Simulation summary

Crystal	Space group	Method	Remark	net spin moment [Bohr magnetons per atom]
SrIr2O5	P42/mnm	r2SCAN meta-GGA	the magnetic order is undecided	0.2